First-principles data

PBEsol predicts that the (110) surface of Mg2CuAl (space group P4mm) (8.5 Å film) has a density of states within about 0.2 eV of the Fermi energy of 0.438 states/eV per atom.

PBEsol predicts that a (10-10) film of CoSn (about 10 Å thick, with Si for the outermost Sn) has a density of states within about 0.2 eV of the Fermi energy of 0.927 states/eV per atom, a spin polarization around the Fermi energy of -32.05 % and a maximum site-projected spin moment of 0.433 Bohr magnetons.

HSE03 gives TaSn (space group P2_13) a density of states within about 0.2 eV of the Fermi energy of 0.294 states/eV per atom.

r2SCAN+D4+SOC predicts that the (11-20) face of Ba3Au (space group R-3m) (11.5 Å thick) has a density of states within about 0.2 eV of the Fermi energy of 1.238 states/eV per atom.